First-principles data

r2SCAN meta-GGA gives a Zn atom (bonded to 4 O; 2.42 Å from the defect) at interstitial H (charge +1; as a hydroxyl; nearest metals Zn at 2.3 Å, Zn at 2.4 Å, Zn at 2.4 Å, In at 2.5 Å and Zn at 2.6 Å) in amorphous InGaZnO_x (In/Ga/Zn molar ratio 1/1/4) (remark: not checked against measurements; a learned potential made the glass; includes a lasting rearrangement of the glass; without the cell's charged background, about 0.2 eV higher per unit of positive charge; with the core hole its sign may differ) an initial-state Zn 1s binding-energy shift (relative to its element's mean in the defect-free film) of 0.01 eV and an initial-state Zn 1s binding-energy shift (relative to the same atom without the defect) of 0.21 eV.

r2SCAN meta-GGA predicts that a Zn atom (bonded to 6 O; to 4 O without the defect; 3.94 Å from the defect) at an O vacancy (charge 0; the missing O was bonded to 1 In and 2 Ga; nearest metals Ga at 1.5 Å, Ga at 1.6 Å, In at 2.7 Å, Zn at 3.3 Å and In at 3.5 Å) in amorphous InGaZnO_x (In/Ga/Zn molar ratio 1/3/2) (remark: not checked against measurements; a learned potential made the glass; with the core hole its sign may differ) has an initial-state Zn 1s binding-energy shift (relative to its element's mean in the defect-free film) of 0.45 eV and an initial-state Zn 1s binding-energy shift (relative to the same atom without the defect) of -0.10 eV.

r2SCAN meta-GGA gives a Zn atom (bonded to 5 O; 3.86 Å from the defect) at an O vacancy (charge +2; the missing O was bonded to 4 Zn; nearest metals Zn at 2.2 Å, Zn at 2.3 Å, Zn at 2.5 Å, Zn at 2.6 Å and Zn at 2.7 Å) in amorphous InGaZnO_x (In/Ga/Zn molar ratio 1/3/6) (remark: not checked against measurements; a learned potential made the glass; without the cell's charged background, about 0.2 eV higher per unit of positive charge; with the core hole its sign may differ) an initial-state Zn 1s binding-energy shift (relative to its element's mean in the defect-free film) of 0.17 eV and an initial-state Zn 1s binding-energy shift (relative to the same atom without the defect) of 0.18 eV.

r2SCAN meta-GGA predicts that a Zn atom (bonded to 4 O; 2.64 Å from the defect) at an O vacancy (charge 0; the missing O was bonded to 1 Ga and 3 Zn; nearest metals Zn at 1.7 Å, Zn at 1.8 Å, Ga at 1.8 Å, Zn at 2.6 Å and In at 3.4 Å) in amorphous InGaZnO4 (remark: not checked against measurements; a learned potential made the glass; with the core hole its sign may differ) has an initial-state Zn 1s binding-energy shift (relative to its element's mean in the defect-free film) of 0.51 eV and an initial-state Zn 1s binding-energy shift (relative to the same atom without the defect) of 0.31 eV.

r2SCAN meta-GGA gives a Zn atom (bonded to 4 O; 3.92 Å from the defect) at an O vacancy (charge +2; the missing O was bonded to 4 Zn; nearest metals Zn at 2.1 Å, Zn at 2.3 Å, Zn at 2.3 Å, Zn at 2.4 Å and Zn at 2.9 Å) in amorphous Ga-Zn oxide (Ga:Zn = 1:5) (remark: not checked against measurements; a learned potential made the glass; without the cell's charged background, about 0.2 eV higher per unit of positive charge; with the core hole its sign may differ) an initial-state Zn 1s binding-energy shift (relative to its element's mean in the defect-free film) of 0.05 eV and an initial-state Zn 1s binding-energy shift (relative to the same atom without the defect) of 0.04 eV.

r2SCAN meta-GGA gives a Zn atom (bonded to 4 O; 3.61 Å from the defect) at interstitial H (charge -1; as a hydroxyl; nearest metals Zn at 2.3 Å, Ga at 2.3 Å, Ga at 2.5 Å, Ga at 3.2 Å and Zn at 3.3 Å) in amorphous Ga-Zn oxide (Ga:Zn = 1:1) (remark: not checked against measurements; a learned potential made the glass; it may ionize in a larger cell; metals trap two of the electrons, and in HSE06 such forms are almost never as stable as charge +1; includes a lasting rearrangement of the glass; without the cell's charged background, about 0.2 eV higher per unit of positive charge; with the core hole its sign may differ) an initial-state Zn 1s binding-energy shift (relative to its element's mean in the defect-free film) of 0.08 eV and an initial-state Zn 1s binding-energy shift (relative to the same atom without the defect) of 0.21 eV.

r2SCAN meta-GGA gives a Zn atom (bonded to 4 O; 3.39 Å from the defect) at an O vacancy holding one H (charge +1; as H on metal; the missing O was bonded to 3 In and 1 Zn; nearest metals In at 1.9 Å, In at 2.5 Å, Zn at 2.6 Å, In at 2.7 Å and In at 3.3 Å) in amorphous InGaZnO_x (In/Ga/Zn molar ratio 2/1/1) (remark: not checked against measurements; a learned potential made the glass; includes a lasting rearrangement of the glass; without the cell's charged background, about 0.2 eV higher per unit of positive charge; with the core hole its sign may differ) an initial-state Zn 1s binding-energy shift (relative to its element's mean in the defect-free film) of -0.22 eV and an initial-state Zn 1s binding-energy shift (relative to the same atom without the defect) of 0.16 eV.

r2SCAN meta-GGA gives a Zn atom (bonded to 4 O; to 5 O without the defect; 2.38 Å from the defect) at interstitial H (charge +1; as a hydroxyl; nearest metals Zn at 2.4 Å, In at 2.5 Å, Zn at 2.6 Å, In at 2.7 Å and Zn at 2.7 Å) in amorphous In-Zn-O with In:Zn = 1:1 (remark: not checked against measurements; a learned potential made the glass; includes a lasting rearrangement of the glass; without the cell's charged background, about 0.2 eV higher per unit of positive charge; with the core hole its sign may differ) an initial-state Zn 1s binding-energy shift (relative to its element's mean in the defect-free film) of -0.52 eV and an initial-state Zn 1s binding-energy shift (relative to the same atom without the defect) of -0.24 eV.

r2SCAN meta-GGA predicts that a Zn atom (bonded to 4 O; 2.82 Å from the defect) at an O vacancy holding two H (charge +2; as one H on metal and a hydroxyl; the missing O was bonded to 3 In; nearest metals In at 2.1 Å, In at 2.5 Å, Zn at 2.8 Å, In at 2.9 Å and Zn at 3.4 Å) in amorphous InGaZnO_x (In/Ga/Zn molar ratio 4/2/3) (remark: not checked against measurements; a learned potential made the glass; without the cell's charged background, about 0.2 eV higher per unit of positive charge; with the core hole its sign may differ) has an initial-state Zn 1s binding-energy shift (relative to its element's mean in the defect-free film) of -0.04 eV and an initial-state Zn 1s binding-energy shift (relative to the same atom without the defect) of 0.07 eV.

r2SCAN meta-GGA predicts that a Zn atom (bonded to 4 O; 2.60 Å from the defect) at an O vacancy (charge +2; the missing O was bonded to 4 Zn; nearest metals Zn at 1.9 Å, Zn at 2.3 Å, Zn at 2.3 Å, Zn at 2.6 Å and Zn at 3.1 Å) in amorphous In-Zn oxide (In:Zn = 1:5) (remark: not checked against measurements; a learned potential made the glass; without the cell's charged background, about 0.2 eV higher per unit of positive charge; with the core hole its sign may differ) has an initial-state Zn 1s binding-energy shift (relative to its element's mean in the defect-free film) of 0.13 eV and an initial-state Zn 1s binding-energy shift (relative to the same atom without the defect) of 0.23 eV.

r2SCAN meta-GGA predicts that a Zn atom (bonded to 4 O; 2.93 Å from the defect) at an O vacancy (charge 0; the missing O was bonded to 2 In, 1 Ga and 1 Zn; nearest metals In at 1.5 Å, In at 1.7 Å, Ga at 2.3 Å, Zn at 2.9 Å and Ga at 3.4 Å) in amorphous InGaZnO_x (In/Ga/Zn molar ratio 3/1/2) (remark: not checked against measurements; a learned potential made the glass; includes a lasting rearrangement of the glass; with the core hole its sign may differ) has an initial-state Zn 1s binding-energy shift (relative to its element's mean in the defect-free film) of 0.10 eV and an initial-state Zn 1s binding-energy shift (relative to the same atom without the defect) of 0.03 eV.

r2SCAN meta-GGA predicts that a Zn atom (bonded to 4 O and 1 H; to 4 O without the defect; 2.11 Å from the defect) at interstitial H (charge -1; as H on metal; nearest metals In at 1.8 Å, Zn at 2.1 Å, In at 2.6 Å, Zn at 2.8 Å and In at 3.0 Å) in amorphous InGaZnO_x (In/Ga/Zn molar ratio 4/1/1) (remark: not checked against measurements; a learned potential made the glass; usually not the lowest form at this charge; without the cell's charged background, about 0.2 eV higher per unit of positive charge; with the core hole its sign may differ) has an initial-state Zn 1s binding-energy shift (relative to its element's mean in the defect-free film) of 0.43 eV and an initial-state Zn 1s binding-energy shift (relative to the same atom without the defect) of 0.03 eV.

r2SCAN meta-GGA predicts that a Zn atom (bonded to 4 O; 3.96 Å from the defect) at an O vacancy holding one H (charge +1; as H on metal; the missing O was bonded to 1 In and 3 Zn; nearest metals Zn at 2.0 Å, Zn at 2.0 Å, In at 2.4 Å, Zn at 2.4 Å and Zn at 3.2 Å) in amorphous In-Zn-O with In:Zn = 1:3 (remark: not checked against measurements; a learned potential made the glass; without the cell's charged background, about 0.2 eV higher per unit of positive charge; with the core hole its sign may differ) has an initial-state Zn 1s binding-energy shift (relative to its element's mean in the defect-free film) of -0.06 eV and an initial-state Zn 1s binding-energy shift (relative to the same atom without the defect) of 0.11 eV.

r2SCAN meta-GGA gives a Zn atom (bonded to 4 O; 3.88 Å from the defect) at an O vacancy holding two H (charge 0; as two H on metals; the missing O was bonded to 1 In, 1 Ga and 1 Zn; nearest metals Zn at 1.9 Å, Ga at 1.9 Å, In at 2.3 Å, Zn at 3.4 Å and Zn at 3.5 Å) in amorphous InGaZnO_x (In/Ga/Zn molar ratio 5/1/6) (remark: not checked against measurements; a learned potential made the glass; with the core hole its sign may differ) an initial-state Zn 1s binding-energy shift (relative to its element's mean in the defect-free film) of 0.46 eV and an initial-state Zn 1s binding-energy shift (relative to the same atom without the defect) of 0.06 eV.

r2SCAN meta-GGA gives a Zn atom (bonded to 4 O; 3.11 Å from the defect) at interstitial H (charge +1; as a hydroxyl; nearest metals Zn at 2.2 Å, Zn at 2.5 Å, In at 2.6 Å, In at 2.8 Å and In at 2.8 Å) in amorphous InGaZnO_x (In/Ga/Zn molar ratio 1/1/2) (remark: not checked against measurements; a learned potential made the glass; without the cell's charged background, about 0.2 eV higher per unit of positive charge; with the core hole its sign may differ) an initial-state Zn 1s binding-energy shift (relative to its element's mean in the defect-free film) of 0.01 eV and an initial-state Zn 1s binding-energy shift (relative to the same atom without the defect) of 0.23 eV.

r2SCAN meta-GGA gives a Zn atom (bonded to 5 O; 2.32 Å from the defect) at interstitial H (charge +1; as a hydroxyl; nearest metals Zn at 2.3 Å, Zn at 2.4 Å, Ga at 2.5 Å, Zn at 2.5 Å and Zn at 2.6 Å) in amorphous Ga-Zn-O with Ga:Zn = 1:2 (remark: not checked against measurements; a learned potential made the glass; without the cell's charged background, about 0.2 eV higher per unit of positive charge; with the core hole its sign may differ) an initial-state Zn 1s binding-energy shift (relative to its element's mean in the defect-free film) of -0.20 eV and an initial-state Zn 1s binding-energy shift (relative to the same atom without the defect) of 0.32 eV.

r2SCAN meta-GGA predicts that a Zn atom (bonded to 4 O; 2.82 Å from the defect) at interstitial H (charge -1; as H on metal; nearest metals Ga at 1.6 Å, In at 2.7 Å, Zn at 2.8 Å, In at 3.1 Å and Ga at 3.5 Å) in amorphous InGaZnO_x (In/Ga/Zn molar ratio 2/2/1) (remark: not checked against measurements; a learned potential made the glass; usually not the lowest form at this charge; includes a lasting rearrangement of the glass; without the cell's charged background, about 0.2 eV higher per unit of positive charge; with the core hole its sign may differ) has an initial-state Zn 1s binding-energy shift (relative to its element's mean in the defect-free film) of -0.05 eV and an initial-state Zn 1s binding-energy shift (relative to the same atom without the defect) of 0.09 eV.

r2SCAN meta-GGA predicts that a Zn atom (neighbours O at 1.91, 1.94, 2.00 and 2.03 Å; nearest metal Ga at 2.90 Å; 2.27 Å from the defect) at an O vacancy (charge +2; the missing O was bonded to 1 In and 2 Zn; nearest metals Zn at 2.2 Å, Zn at 2.3 Å, In at 2.4 Å, Zn at 3.1 Å and In at 3.1 Å) in amorphous InGaZnO_x (In/Ga/Zn molar ratio 2/1/3) (remark: not checked against measurements; a learned potential made the glass; without the cell's charged background, about 0.2 eV higher per unit of positive charge; with the core hole its sign may differ) has an initial-state Zn 1s binding-energy shift (relative to its element's mean in the defect-free film) of 0.16 eV and an initial-state Zn 1s binding-energy shift (relative to the same atom without the defect) of 0.70 eV.

r2SCAN meta-GGA gives a Zn atom (neighbours O at 1.88, 1.92, 2.07 and 2.17 Å; nearest metal In at 2.89 Å) in amorphous In-Ga-Zn oxide (In:Ga:Zn = 2:1:2) (defect-free, quenched sample 1) (remark: not checked against measurements; a learned potential made the glass) an initial-state Zn 1s binding-energy shift (relative to its element's mean in the defect-free film) of 0.04 eV.